{"formula": "amorphous InGaZnO4 (cooled at 3 K/ps)", "case": "Zn atom (neighbours O at 1.92, 1.93, 2.06 and 2.18 Å; nearest metal Zn at 2.86 Å; 2.28 Å from the defect) at an O vacancy (charge +2; the missing O was bonded to 1 In, 1 Ga and 2 Zn; nearest metals Zn at 2.1 Å, In at 2.2 Å, Zn at 2.3 Å, Ga at 2.6 Å and Ga at 3.6 Å)", "xc": "r2SCAN", "remark": "not checked against measurements; a learned potential made the glass; includes a lasting rearrangement of the glass; without the cell's charged background, about 0.2 eV higher per unit of positive charge; with the core hole its sign may differ", "initial-state Zn 1s binding energy relative to the average for zinc in the defect-free film [eV]": 0.49, "defect-induced initial-state shift in the Zn 1s binding energy of the same atom [eV]": 0.80}
{"formula": "gas-phase reaction Si(CH3)3(OCH3) + cyclo[CH2SiH2CH2SiH2] → Si(CH3)3(CH2SiH2CH2SiH2OCH3)", "case": "second reactant: a molecular model of a carbosilane ring of two Si; surface modeled: a low-k organosilicate", "xc": "transition-state theory with Eckart tunneling on PW6B95-D3(BJ)//ωB97X-D3(BJ)", "remark": "not checked against measurements", "base-10 logarithm of the limiting high-pressure rate constant k∞ in cm³ molecule⁻¹ s⁻¹ at 100 °C": -38.6, "base-10 logarithm of the limiting high-pressure rate constant k∞ in cm³ molecule⁻¹ s⁻¹ at 200 °C": -33.9, "base-10 logarithm of the limiting high-pressure rate constant k∞ in cm³ molecule⁻¹ s⁻¹ at 300 °C": -30.8, "base-10 logarithm of the limiting high-pressure rate constant k∞ in cm³ molecule⁻¹ s⁻¹ at 400 °C": -28.6}
{"formula": "the reaction AlH(CH3)2* → AlH(CH3)* + CH3* on Al/Ir-terminated IrAl(110)", "xc": "RPBE//rev-vdW-DF2", "remark": "it probably has a faster way to split", "TS energy vs. gas-phase reactant [eV]": -1.63}
{"formula": "unsupported 3-cation-layer ZrO2 (100) slab cleaved from the monoclinic P21/c phase", "case": "clean slab", "xc": "r2SCAN+rVV10", "remark": "not checked against measurements", "cation layer 1 effective coordination number (layers numbered from the higher-vacuum-level side)": 5.3, "cation layer 2 effective coordination number (layers numbered from the higher-vacuum-level side)": 6.6, "cation layer 3 effective coordination number (layers numbered from the higher-vacuum-level side)": 4.5}